Crystal & Symmetry & Case & Method & Result \\
\hline
C11b Cr$_{2}$Al & - & -1% uniaxial strain along [100] & DFT-LDA & electronic density of states near the Fermi level (within about 0.2 eV) 0.832 states/eV per atom; average v$_{F}$ 2.797 10⁵ m/s; energy relative to the unstrained structure 1.221 meV/atom; uniaxial stress σ (positive in tension) -3.300 GPa \\
NbPtGe & P6$_{3}$mc & - & DFT (PBEsol) & electronic density of states near the Fermi level (within about 0.2 eV) 0.715 states/eV per atom; VRH shear modulus G 59.44 GPa; polycrystalline Young's modulus (Hill) 161.3 GPa; stiffness matrix element C11 314.9 GPa; stiffness matrix element C12 197.2 GPa; stiffness matrix element C13 136.6 GPa \\
AlAgZn & P$\bar{6}$m2 & on the lattice of MgAgZn & HSE06 hybrid DFT & electronic density of states near the Fermi level (within about 0.2 eV) 0.289 states/eV per atom; average v$_{F}$ 10.39 10⁵ m/s \\
Na$_{2}$Cu$_{2}$ZrSe$_{4}$ & C2/m & on the lattice of Na2Cu2ZrS4 & rev-vdW-DF2 & electronic density of states near the Fermi level (within about 0.2 eV) 0.096 states/eV per atom \\
Y$_{4}$ZnAl$_{3}$ & P4/mmm & - & DFT (PBEsol) & electronic density of states near the Fermi level (within about 0.2 eV) 0.483 states/eV per atom; VRH shear modulus G 41.35 GPa; polycrystalline Young's modulus (Hill) 103.3 GPa; stiffness matrix element C11 142.9 GPa; stiffness matrix element C12 6.16 GPa; stiffness matrix element C13 55.82 GPa \\
Ni$_{2}$SnSb & P$\bar{6}$m2 & - & TM & electronic density of states near the Fermi level (within about 0.2 eV) 0.478 states/eV per atom; average v$_{F}$ 6.741 10⁵ m/s \\
TiGe & Cmcm & on the lattice of ZrGe & DFT (PBEsol) & electronic density of states near the Fermi level (within about 0.2 eV) 0.687 states/eV per atom; average v$_{F}$ 2.469 10⁵ m/s \\
CaMg$_{2}$Pt$_{3}$ & P4/mmm & - & HSE06 hybrid DFT & electronic density of states near the Fermi level (within about 0.2 eV) 0.245 states/eV per atom \\
Lu$_{3}$ZrO & Pm$\bar{3}$m & - & rSCAN & electronic density of states near the Fermi level (within about 0.2 eV) 1.260 states/eV per atom \\
BaLaTe$_{2}$ & R$\bar{3}$m & +2% biaxial strain in the (0001) plane, other dimensions held & HSE06 hybrid DFT & electronic density of states near the Fermi level (within about 0.2 eV) 0.447 states/eV per atom; average v$_{F}$ 5.808 10⁵ m/s; energy relative to the unstrained structure 8.538 meV/atom; average in-plane stress (tensile positive) 1.710 GPa \\
Ca$_{4}$Pt & Pm$\bar{3}$m & - & DFT (PBEsol) & electronic density of states near the Fermi level (within about 0.2 eV) 0.659 states/eV per atom \\
BaCaLa2Ir & P4/mmm & - & optB88-vdW & electronic density of states near the Fermi level (within about 0.2 eV) 0.906 states/eV per atom; VRH shear modulus G 20.53 GPa; polycrystalline Young's modulus (Hill) 53.66 GPa; stiffness matrix element C11 94.26 GPa; stiffness matrix element C12 33.64 GPa; stiffness matrix element C13 22.76 GPa \\